DFT results

With HSE, we obtain for a neutral tantalum vacancy in a sheet of Ta2PtSe6 (27-atom cell, μi = μi(pure element)) (remark: doubtful: it includes the strain energy of another functional's geometry) a formation enthalpy of 5.78 eV.